Within SevenNet-0 (machine-learned potential), ordered Cu3Sn0.5Ge0.5 (space group Pmm2, orthorhombic) (uniaxial strain ∥ [001]: +2%) is found to have an energy relative to the unstrained cell of 0.718 meV/atom and a uniaxial stress, positive in tension of 0.831 GPa.
Na3LiFe4Se8 (space group P1) was studied in r2SCAN, where its calculated smallest direct gap equals 1.131 eV.
Sn3Ge2 (space group R-3m) was studied in optB88-vdW, where its formation energy equals 0.22 eV per atom.
Within PBE, RbBe2BO3F2 (space group R32, rhombohedral) is found to have a density of 2.805 g/cm³, a mean distance to the nearest neighbour of 1.624 Å, a lattice constant a of 4.475 Å, a lattice constant c of 20.52 Å and a mean distance from the Rb site to its 6 nearest neighbours of 2.892 Å. When it is measured, a = 4.434, c = 19.758 Å (R32, single crystal, X-ray diffraction).